## vacancy-compensated Sc-doped Hf0.5Zr0.5O2 (monoclinic, P21/c) with 6.25% Sc on cation sites and 1.56% vacancies on O sites, stress-free, one quasi-random Hf15Zr15Sc2O63 cell
HSE06 on r2SCAN+rVV10 geometries results
remark: not checked against measurements
energy referenced to the polar Pca21 structure: -65.9 meV per formula unit

## N-substituted m-phase ZrO2 (P21/c) with an anion-site N fraction of 3.12% and a compensating O-vacancy fraction of 1.56%, stress-free, Zr32O61N2 cell
DFT-PBEsol results
remark: not checked against measurements
energy referenced to the polar Pca21 structure: -57.4 meV per formula unit

## Y/Ta co-substituted Hf0.5Zr0.5O2 (monoclinic, P21/c) with cation fractions of 6.25% and 6.25%, respectively, stress-free, one quasi-random Hf14Zr14Y2Ta2O64 cell
r2SCAN+rVV10 results
remark: not checked against measurements
energy referenced to the polar Pca21 structure: -32.4 meV per formula unit

## Pbca Hf0.5Zr0.5O2 doped with 3.12% Si on the cation sublattice plus 1.56% uncompensated vacancies on the O sublattice, stress-free, one quasi-random Zr16Hf15SiO63 cell
HSE06 on r2SCAN+rVV10 geometries results
remark: not checked against measurements
energy referenced to the polar Pca21 structure: 14.8 meV per formula unit

## Cd-doped, O-deficient tetragonal HfO2 (P42/nmc) with Cd on 3.12% of cation sites and compensating vacancies on 1.56% of O sites, stress-free, one quasi-random Hf31CdO63 cell
DFT-PBEsol results
remark: the same calculation in r2SCAN+rVV10 missed its lab check; the tetragonal cell has distorted in this method
energy referenced to the polar Pca21 structure: 56.5 meV per formula unit

## cerium-doped Hf0.5Zr0.5O2, monoclinic P21/c polymorph, 9.38% cation-site doping, stress-free, one quasi-random Zr15Hf14Ce3O64 cell
DFT-PBEsol results
remark: not checked against measurements
energy referenced to the polar Pca21 structure: -35.2 meV per formula unit

## tetragonal ZrO2:Y,Ta (P42/nmc, 12.5% Y and 12.5% Ta relative to all cations), stress-free, one quasi-random Zr24Y4Ta4O64 cell
DFT-r2SCAN results
remark: the same calculation in r2SCAN+rVV10 missed its lab check
energy referenced to the polar Pca21 structure: -9.7 meV per formula unit

## aluminum-doped Hf0.5Zr0.5O2, antipolar orthorhombic phase (Pbca), 6.25% of cation sites doped, 1.56% of oxygen sites vacant as compensation, stress-free, one quasi-random Hf15Zr15Al2O63 cell
DFT-PBEsol results
remark: not checked against measurements
energy referenced to the polar Pca21 structure: 0.6 meV per formula unit